Calculated properties

the Σ7 (321)[-111] symmetric tilt grain boundary in fcc Al (uniaxial strain normal to the GB at 0 K (transverse lattice clamped), 52-site supercell, 4.9 Å minimum lateral extent, 14 Å between boundaries, 450 eV cutoff, strain measured from the clean bicrystal) was studied in r²SCAN (remark: not fully relaxed), where its radius of the largest void, to the nearest nucleus (at 24% strain) equals 3.4 Å and its largest lateral slip between neighbouring atoms (at 24% strain) equals 2.2 Å.